compound	symmetry	functional	result
Mg2Mn2Al4Mo3O16	P63mc	hybrid DFT (HSE06)	computed Eg (direct) 2.00 eV; computed SOC-corrected band gap 1.95 eV; crystallographic density Dx 4.81 g/cm^3; energy relative to the most stable decomposition products 49 meV/atom
Pd6BH2	C2/m, monoclinic	DFT (r2SCAN)	net spin moment 0.00 Bohr magnetons per atom